Relaxed structures from a DFT study of interstitial Cu at the perfect basal screw dislocation in GaN (P63mc)

They can include metastable forms and reference structures, such as a clean host or a free molecule. Learned potentials proposed many of the starting structures, and made any amorphous part.

The defect in the dipole's cell (CuGa288N288, net moment 1 μB), relaxed in r2SCAN:
577
Lattice="16.6421 -15.5336 1.5917 16.5744 15.5336 -1.592 0 0 12.7345" pbc="T T T"
N 23.259 7.48 -0.693
Ga 10.368 8.068 -0.628
N 12.208 7.435 -0.473
Ga 21.423 8.115 -0.527
N 21.435 10.063 -0.495
Ga 12.226 10.644 -0.478
N 21.397 4.923 -0.438
Ga 12.216 5.487 -0.423
Ga 17.724 5.516 -0.35
N 17.735 7.463 -0.418
Ga 15.895 8.089 -0.403
N 15.906 10.037 -0.396
Ga 17.74 10.686 -0.395
N 15.894 4.86 -0.332
N 17.743 12.634 -0.314
Ga 15.904 13.265 -0.283
N 12.2 2.254 -0.2
N 17.704 2.275 -0.189
Ga 15.873 2.913 -0.178
Ga 17.711 0.326 0.038
Ga 23.109 0.511 -0.001
N 15.898 -0.327 0.098
Ga 12.238 0.31 0.165
N 3.861 2.28 0.222
Ga 15.924 -2.276 0.276
Ga 29.713 2.889 0.27
N 12.247 -2.924 0.382
Ga 21.456 -2.251 0.379
N 10.43 -0.328 0.372
Ga 10.415 -2.271 0.532
N 25.939 2.397 0.549
Ga 7.606 2.902 0.564
N 7.609 4.851 0.615
N 10.404 -5.5 0.664
Ga 23.313 -4.832 0.676
N 23.313 -2.848 0.688
Ga 26.037 5.477 0.685
N 27.022 -5.516 0.936
Ga 6.703 -4.84 0.941
Ga 24.199 8.093 0.887
N 6.694 -2.886 0.968
N 27.074 -0.422 0.966
Ga 24.124 3.017 0.965
N 24.172 4.945 0.964
Ga 9.44 5.482 0.963
N 9.431 7.435 0.952
Ga 27.046 -2.316 1.062
N 20.492 7.493 1.081
Ga 13.138 8.071 1.126
N 13.15 10.014 1.119
Ga 20.503 10.692 1.114
N 28.882 -2.953 1.223
Ga 4.859 -2.264 1.181
N 9.389 2.242 1.235
N 13.144 4.848 1.189
N 18.644 4.885 1.246
Ga 20.472 5.553 1.156
N 14.979 7.444 1.188
Ga 18.652 8.11 1.169
N 18.663 10.056 1.188
Ga 14.981 10.672 1.198
Ga 6.648 0.353 1.325
N 20.443 2.302 1.306
Ga 14.977 5.496 1.251
N 14.988 12.621 1.292
Ga 18.663 13.274 1.286
N 4.844 -0.314 1.402
Ga 28.778 0.298 1.438
Cu 25.396 0.722 1.355
N 14.963 2.264 1.434
Ga 13.13 2.902 1.382
Ga 18.614 2.937 1.379
N 32.546 -0.321 1.487
Ga 1.152 0.331 1.502
Ga 20.4 0.352 1.576
N 18.616 -0.322 1.652
Ga 14.992 0.315 1.683
N 14.986 -13.266 1.767
Ga 18.679 -12.609 1.775
N 13.171 -0.33 1.773
N 18.695 -10.658 1.929
N 15.008 -2.916 1.889
Ga 13.17 -2.279 1.946
Ga 18.686 -2.271 1.873
N 28.758 2.244 1.856
Ga 4.794 2.93 1.851
N 13.161 -10.692 2.038
Ga 14.999 -10.042 1.952
Ga 20.532 -10.017 2.007
N 15.001 -8.089 2.006
Ga 18.693 -7.437 2.011
N 18.7 -5.486 1.989
Ga 15.007 -4.866 1.99
N 20.532 -2.894 1.975
Ga 9.446 0.315 1.955
N 6.589 2.245 2.032
N 20.534 -8.068 2.095
Ga 13.16 -7.459 2.081
N 13.17 -5.508 2.081
Ga 20.54 -4.847 2.058
Ga 26.933 2.891 2.141
N 9.465 -2.905 2.166
Ga 6.661 5.488 2.196
N 9.462 -8.094 2.261
Ga 24.238 -7.446 2.307
N 24.254 -5.486 2.284
Ga 9.473 -4.855 2.267
Ga 24.328 -2.322 2.346
N 26.963 4.849 2.27
N 7.634 -5.484 2.511
Ga 26.114 -4.892 2.536
Ga 7.643 -2.252 2.549
N 23.257 7.483 2.505
N 26.148 -2.959 2.644
N 24.552 -0.456 2.567
Ga 22.989 0.529 2.567
N 10.385 4.841 2.593
Ga 23.243 5.536 2.58
Ga 10.375 8.055 2.561
N 23.156 2.437 2.664
N 21.389 4.937 2.749
N 12.215 7.429 2.71
Ga 21.421 8.116 2.664
N 21.433 10.064 2.69
Ga 12.232 10.648 2.709
N 3.926 -2.891 2.771
Ga 29.791 -2.279 2.84
N 7.691 -0.309 2.763
Ga 10.373 2.898 2.824
Ga 12.219 5.483 2.76
Ga 17.73 5.515 2.84
N 17.738 7.463 2.769
Ga 15.897 8.089 2.781
N 15.906 10.038 2.786
Ga 17.741 10.687 2.79
Ga 21.331 3.007 2.869
N 15.899 4.86 2.854
N 17.744 12.636 2.87
Ga 15.906 13.267 2.899
N 29.767 -0.328 3.012
Ga 3.905 0.344 3.042
N 12.2 2.254 2.984
N 17.72 2.278 3.004
Ga 15.885 2.911 3.011
N 2.084 -0.311 3.064
Ga 31.597 0.318 3.084
N 21.385 -0.298 3.194
Ga 17.746 0.33 3.247
N 17.752 -13.256 3.343
N 15.922 -0.322 3.292
Ga 15.917 -12.621 3.366
Ga 12.238 0.31 3.35
N 3.859 2.279 3.403
Ga 29.725 2.906 3.436
N 15.931 -10.671 3.528
Ga 17.767 -10.025 3.525
N 17.77 -2.902 3.479
Ga 15.929 -2.272 3.463
N 21.46 -10.654 3.599
N 17.769 -8.075 3.597
Ga 15.927 -7.448 3.594
N 15.935 -5.497 3.584
Ga 17.772 -4.854 3.571
N 12.246 -2.924 3.566
Ga 21.494 -2.247 3.553
N 10.43 -0.328 3.556
Ga 12.227 -10.046 3.653
N 12.23 -8.093 3.683
Ga 21.466 -7.44 3.7
N 21.476 -5.487 3.667
Ga 12.242 -4.871 3.677
Ga 10.415 -2.271 3.715
Ga 7.605 2.899 3.746
Ga 10.391 -7.452 3.838
N 10.402 -5.499 3.847
N 25.925 2.278 3.797
N 7.608 4.848 3.797
N 23.302 -8.092 3.874
Ga 23.317 -4.855 3.866
N 23.316 -2.9 3.887
Ga 25.626 0.328 3.88
Ga 26.026 5.503 3.878
N 27.039 -5.537 4.135
Ga 6.701 -4.839 4.125
Ga 9.441 5.474 4.147
N 9.433 7.423 4.138
Ga 24.195 8.105 4.077
N 6.693 -2.885 4.151
Ga 24.129 2.947 4.228
N 24.181 4.895 4.162
Ga 27.083 -2.289 4.294
N 20.495 7.486 4.273
Ga 13.141 8.068 4.309
N 13.156 10.013 4.304
Ga 20.505 10.692 4.3
N 28.903 -2.943 4.415
Ga 4.858 -2.264 4.364
N 9.389 2.242 4.418
N 13.146 4.846 4.374
N 18.655 4.878 4.436
Ga 14.979 5.494 4.435
Ga 20.483 5.543 4.358
N 14.981 7.442 4.372
Ga 18.655 8.107 4.355
N 18.666 10.054 4.372
Ga 14.988 10.669 4.383
Ga 6.646 0.353 4.508
N 20.472 2.3 4.508
N 15.002 12.617 4.48
Ga 18.665 13.274 4.47
N 4.841 -0.314 4.583
N 14.965 2.263 4.617
Ga 13.131 2.901 4.566
Ga 18.638 2.927 4.577
N 27.177 -0.378 4.673
N 32.542 -0.316 4.657
Ga 1.152 0.331 4.678
Ga 28.911 0.332 4.666
N 18.71 -0.305 4.849
Ga 20.544 0.36 4.801
N 14.987 -13.266 4.944
Ga 14.996 0.315 4.867
Ga 18.677 -12.609 4.954
N 13.175 -0.33 4.956
N 28.804 2.276 5.037
Ga 4.791 2.927 5.033
N 18.694 -10.659 5.11
Ga 15.004 -10.035 5.131
N 15.008 -2.915 5.071
N 20.544 -2.886 5.147
Ga 13.171 -2.279 5.129
Ga 18.705 -2.258 5.053
Ga 9.444 0.314 5.137
N 13.168 -10.678 5.215
Ga 20.531 -10.02 5.189
N 15.003 -8.084 5.188
Ga 18.695 -7.437 5.193
N 18.704 -5.485 5.17
Ga 15.008 -4.864 5.173
Ga 20.544 -4.844 5.235
N 6.588 2.244 5.215
N 20.533 -8.071 5.277
Ga 13.162 -7.454 5.263
N 13.171 -5.505 5.264
N 9.464 -2.904 5.349
Ga 26.972 2.922 5.303
N 9.455 -8.079 5.45
N 26.977 4.864 5.436
Ga 6.658 5.481 5.379
Ga 24.239 -7.465 5.49
N 24.258 -5.514 5.465
Ga 9.472 -4.854 5.45
Ga 24.331 -2.276 5.483
N 24.617 -0.357 5.47
N 7.633 -5.477 5.698
Ga 26.107 -4.905 5.713
Ga 7.642 -2.252 5.733
N 23.263 7.468 5.691
Ga 10.374 8.051 5.744
N 26.131 -2.975 5.826
N 10.385 4.838 5.779
Ga 23.261 5.519 5.77
N 7.689 -0.309 5.946
N 23.207 2.269 5.898
N 21.42 4.892 5.938
Ga 12.218 5.481 5.943
N 12.215 7.427 5.892
Ga 21.427 8.112 5.851
N 21.436 10.06 5.875
Ga 12.233 10.637 5.891
N 3.927 -2.892 5.956
Ga 29.811 -2.277 6.034
Ga 10.373 2.897 6.008
N 15.9 4.858 6.038
Ga 17.732 5.51 6.024
N 17.739 7.458 5.953
Ga 15.899 8.086 5.965
N 15.911 10.033 5.971
Ga 17.745 10.683 5.975
Ga 21.398 2.944 6.07
N 17.752 12.632 6.056
Ga 15.917 13.264 6.088
N 2.084 -0.31 6.244
N 29.843 -0.328 6.237
Ga 3.906 0.344 6.224
N 12.199 2.253 6.166
N 17.721 2.273 6.185
Ga 15.887 2.909 6.193
Ga 31.648 0.322 6.287
Ga 17.765 0.326 6.417
Ga 26.205 0.273 6.368
N 17.755 -13.256 6.524
Ga 15.921 -12.619 6.545
N 15.935 -0.322 6.468
N 21.488 -0.314 6.453
Ga 12.236 0.309 6.531
Ga 23.277 0.383 6.506
Ga 15.933 -2.273 6.643
N 3.859 2.279 6.587
Ga 29.752 2.911 6.628
N 15.932 -10.669 6.708
Ga 17.769 -10.025 6.706
N 12.245 -2.924 6.748
N 17.774 -2.902 6.653
Ga 21.488 -2.272 6.739
N 10.428 -0.328 6.738
N 21.458 -10.658 6.782
Ga 12.242 -10.038 6.832
N 17.77 -8.075 6.778
Ga 15.929 -7.446 6.776
N 15.936 -5.496 6.766
N 21.474 -5.489 6.846
Ga 17.774 -4.854 6.75
N 12.234 -8.087 6.866
Ga 21.465 -7.443 6.881
Ga 12.244 -4.87 6.86
Ga 10.414 -2.27 6.898
N 26.034 2.225 6.9
Ga 7.605 2.9 6.931
Ga 10.395 -7.447 7.023
N 10.404 -5.496 7.031
Ga 23.318 -4.86 7.026
N 23.314 -2.904 7.014
N 7.607 4.848 6.982
N 23.298 -8.101 7.057
Ga 26.045 5.5 7.057
N 27.036 -5.54 7.318
Ga 6.701 -4.835 7.31
N 6.693 -2.883 7.336
N 24.211 4.858 7.342
Ga 9.44 5.475 7.332
N 9.431 7.425 7.321
Ga 24.201 8.104 7.259
Ga 24.22 2.905 7.395
Ga 4.858 -2.263 7.548
Ga 27.072 -2.336 7.458
Ga 20.492 5.524 7.532
N 20.498 7.471 7.452
Ga 13.14 8.064 7.492
Ga 18.659 8.1 7.538
N 13.157 10.007 7.487
Ga 20.507 10.691 7.483
N 28.901 -2.954 7.598
N 9.388 2.242 7.602
N 13.143 4.847 7.558
N 18.658 4.873 7.618
Ga 14.976 5.493 7.616
N 14.98 7.44 7.555
N 18.669 10.049 7.556
Ga 14.99 10.663 7.566
Ga 6.645 0.353 7.692
N 20.467 2.278 7.688
Ga 13.128 2.901 7.747
N 15.006 12.61 7.663
Ga 18.669 13.273 7.657
N 27.182 -0.412 7.78
N 4.84 -0.313 7.767
N 14.96 2.262 7.795
Ga 18.639 2.922 7.755
N 32.57 -0.321 7.858
Ga 1.171 0.333 7.869
Ga 28.943 0.304 7.869
N 18.693 -0.316 8.03
Ga 14.993 0.314 8.039
Ga 20.518 0.338 8
N 15.012 -13.262 8.132
Ga 18.677 -12.609 8.137
N 13.171 -0.331 8.135
Ga 18.696 -2.269 8.235
N 28.832 2.252 8.221
Ga 4.792 2.929 8.218
N 18.693 -10.66 8.293
Ga 15.012 -10.034 8.316
N 15.009 -2.916 8.251
N 20.534 -2.901 8.329
Ga 13.171 -2.279 8.311
Ga 9.443 0.315 8.321
N 13.176 -10.675 8.4
Ga 20.53 -10.021 8.372
N 15.007 -8.083 8.371
Ga 13.166 -7.453 8.448
Ga 18.693 -7.44 8.376
N 13.172 -5.504 8.447
N 18.699 -5.49 8.352
Ga 15.009 -4.865 8.356
Ga 20.539 -4.856 8.418
N 24.358 -0.331 8.381
N 6.588 2.245 8.4
N 20.532 -8.073 8.459
N 9.464 -2.903 8.533
Ga 27.006 2.905 8.457
N 9.461 -8.083 8.633
N 24.241 -5.522 8.638
Ga 9.474 -4.852 8.634
Ga 24.269 -2.27 8.611
N 26.99 4.849 8.611
Ga 6.659 5.485 8.566
Ga 24.233 -7.471 8.669
N 7.635 -5.478 8.88
Ga 26.082 -4.913 8.882
Ga 7.643 -2.251 8.917
Ga 23.266 5.513 8.936
N 23.265 7.463 8.864
Ga 10.367 8.062 8.927
N 26.074 -2.977 8.969
N 10.383 4.841 8.963
Ga 21.429 8.108 9.027
N 3.93 -2.893 9.14
N 7.689 -0.308 9.129
N 23.198 2.256 9.057
N 21.422 4.888 9.119
Ga 12.215 5.485 9.127
N 12.208 7.433 9.077
N 17.737 7.458 9.133
Ga 15.898 8.085 9.148
N 21.438 10.057 9.057
Ga 12.232 10.627 9.074
Ga 29.817 -2.293 9.218
Ga 26.062 0.295 9.218
Ga 10.372 2.898 9.192
Ga 21.393 2.939 9.242
N 15.896 4.858 9.219
Ga 17.728 5.51 9.201
N 15.91 10.032 9.156
Ga 17.744 10.683 9.157
N 17.75 12.631 9.239
N 12.198 2.254 9.349
Ga 15.913 13.263 9.274
N 2.092 -0.312 9.436
N 29.861 -0.348 9.425
Ga 3.911 0.346 9.412
N 17.707 2.271 9.359
Ga 15.877 2.91 9.371
Ga 31.659 0.319 9.476
N 15.912 -0.326 9.645
N 21.432 -0.32 9.646
Ga 17.733 0.324 9.587
N 17.763 -13.255 9.713
Ga 15.93 -12.617 9.738
Ga 12.236 0.309 9.713
Ga 23.229 0.359 9.698
N 17.769 -2.909 9.836
Ga 15.928 -2.276 9.826
N 3.862 2.28 9.773
Ga 29.748 2.899 9.823
N 15.935 -10.669 9.896
Ga 17.771 -10.025 9.893
Ga 17.772 -4.859 9.935
N 12.246 -2.924 9.931
Ga 21.456 -2.275 9.925
N 10.428 -0.327 9.921
N 21.458 -10.655 9.967
Ga 12.251 -10.041 10.017
N 12.237 -8.09 10.05
N 17.771 -8.076 9.964
Ga 15.928 -7.448 9.962
N 15.934 -5.498 9.951
N 21.463 -5.498 10.031
Ga 12.245 -4.871 10.044
N 25.995 2.204 10.024
Ga 21.461 -7.448 10.066
Ga 10.415 -2.27 10.082
Ga 7.605 2.902 10.116
N 23.299 -8.095 10.245
Ga 10.399 -7.448 10.207
N 10.405 -5.497 10.214
Ga 23.302 -4.871 10.199
N 23.282 -2.921 10.169
N 7.607 4.85 10.167
Ga 26.051 5.495 10.235
Ga 24.202 8.101 10.435
N 27.021 -5.522 10.498
Ga 6.702 -4.836 10.493
N 6.694 -2.884 10.52
Ga 24.201 2.943 10.529
N 24.21 4.887 10.511
Ga 9.438 5.481 10.515
N 9.426 7.433 10.504
Ga 27.06 -2.39 10.56
N 27.135 -0.451 10.628
N 20.494 7.479 10.629
Ga 4.859 -2.263 10.733
N 13.141 4.849 10.741
Ga 20.48 5.535 10.702
N 14.978 7.442 10.739
Ga 13.138 8.066 10.677
Ga 18.655 8.104 10.719
N 13.152 10.009 10.672
N 18.667 10.051 10.74
Ga 14.984 10.667 10.749
Ga 20.505 10.691 10.665
N 28.891 -2.967 10.772
N 9.389 2.243 10.787
N 18.647 4.879 10.797
Ga 14.975 5.495 10.8
N 14.99 12.614 10.843
Ga 18.667 13.273 10.84
Ga 6.648 0.354 10.877
N 20.435 2.286 10.854
Ga 13.126 2.903 10.931
Ga 18.614 2.93 10.928
N 4.844 -0.313 10.954
N 32.569 -0.323 11.049
Ga 28.891 0.284 11.01
N 14.958 2.263 10.979
Ga 1.167 0.332 11.057
N 18.631 -0.323 11.202
Ga 14.984 0.314 11.223
Ga 20.436 0.345 11.152
N 15.011 -13.266 11.321
Ga 18.68 -12.608 11.326
N 13.166 -0.331 11.319
N 15.007 -2.918 11.436
Ga 18.686 -2.272 11.422
N 28.788 2.228 11.397
Ga 4.794 2.93 11.403
N 18.694 -10.658 11.48
Ga 15.01 -10.038 11.503
N 18.697 -5.492 11.539
Ga 15.007 -4.868 11.54
N 20.528 -2.909 11.522
Ga 13.169 -2.279 11.495
N 24.235 -0.358 11.456
Ga 9.446 0.315 11.505
N 13.174 -10.686 11.589
Ga 20.531 -10.019 11.559
N 15.005 -8.087 11.556
N 20.533 -8.07 11.649
Ga 13.163 -7.458 11.635
Ga 18.692 -7.441 11.562
N 13.17 -5.508 11.632
Ga 20.538 -4.858 11.606
N 6.59 2.245 11.584
Ga 26.948 2.849 11.641
N 9.466 -2.904 11.716
Ga 6.661 5.49 11.749
N 9.464 -8.086 11.813
N 24.233 -5.491 11.83
Ga 9.475 -4.853 11.817
Ga 24.2 -2.308 11.78
N 26.974 4.82 11.79
Ga 24.231 -7.451 11.858
N 7.636 -5.48 12.061
Ga 26.077 -4.879 12.07
N 26.055 -2.919 12.134
Ga 7.644 -2.252 12.101
Ga 26.072 -0.097 12.089
N 23.163 2.386 12.15
N 10.383 4.843 12.145
Ga 23.248 5.534 12.106
N 3.928 -2.893 12.323
N 7.692 -0.309 12.314
Ga 29.794 -2.285 12.4
Ga 10.373 2.9 12.376
Ga 21.347 2.986 12.395
N 2.09 -0.312 12.622
N 29.813 -0.341 12.584
Ga 3.909 0.345 12.596
Ga 31.618 0.317 12.65
N 21.331 -0.318 12.756
N 17.759 -13.255 12.899
Ga 15.924 -12.62 12.927
N 17.764 -2.91 13.025
N 15.933 -10.671 13.083
Ga 17.768 -10.025 13.079
N 17.769 -8.076 13.15
Ga 15.926 -7.45 13.148
N 15.932 -5.499 13.136
Ga 17.77 -4.859 13.12
N 21.461 -10.654 13.152
Ga 12.233 -10.056 13.202
N 12.232 -8.1 13.234
N 21.477 -5.479 13.221
Ga 12.244 -4.871 13.229
Ga 21.467 -7.436 13.253
N 23.301 -8.088 13.43
Ga 10.396 -7.452 13.392
